Simulation summary

According to DFT-PBEsol, tetragonal Se4 Sn1 Zn2 (I$\bar{4}$, No. 82) has a hole effective mass (harmonic mean over directions) of 0.209 m₀, a G$_{Hill}$ of 22.34 GPa, a Hill-averaged Young's modulus of 56.26 GPa, a second-order elastic constant C$_{11}$ of 57.64 GPa and a second-order elastic constant C$_{12}$ of 33.48 GPa.
At the DFT (LDA) level, trigonal Ag2 Se2 Sr1 (P$\bar{3}$m1, No. 164) shows a ΔE$_{f}$ of -0.9 eV atom⁻¹.
At the AFQMC level, ZnHOF (R3m) (started as R3m) shows a cohesive energy (E$_{coh}$) of 3.687 eV atom⁻¹.
According to MS1, orthorhombic Ba1 O3 Sr2 (Immm, No. 71) has a ΔE$_{f}$ of -2.6 eV atom⁻¹.